When a surface Co atom (bonded to 7 Si, and to Ni of the adsorbate; 0.5 Å below the adsorbate-free surface's top heavy atom) beside intact adsorbed NiCp2 on bare CoSi2(111), ending in a Si-Co-Si trilayer (coverage 0.91 per nm²) is calculated with r2SCAN ΔSCF on r2SCAN+rVV10 geometries (remark: its lab check passed, but had no case like this; partly dissociated, with a bond stretched by over 18%), the Co 2p3/2 chemical shift referenced to the substrate's own Co 2p3/2 line is -0.26 eV, the Co 2p3/2 core-level shift excluding final-state screening, relative to the same line of the substrate is -0.10 eV and the final-state (screening) contribution to the Co 2p3/2 binding energy shift from the substrate line is -0.16 eV.
We ran r2SCAN ΔSCF on r2SCAN+rVV10 geometries on a surface Co atom (bonded to 9 Co, and to O of the adsorbate; level with the adsorbate-free surface's top heavy atom; one of 3 alike) beside reacted SOCl2 (split into S (on Co), O (on Co) and 2 × Cl (on Co)) on adsorbate-free Co(0001) (adsorbate coverage of 1.19 per nm²) (remark: other products may be lower; about the mean of a spin-split line) and found that its Co 2p3/2 chemical shift referenced to the substrate's own Co 2p3/2 line is 0.08 eV, its Co 2p3/2 core-level shift excluding final-state screening, relative to the same line of the substrate is 0.05 eV and its final-state (screening) contribution to the Co 2p3/2 binding energy shift from the substrate line is 0.03 eV.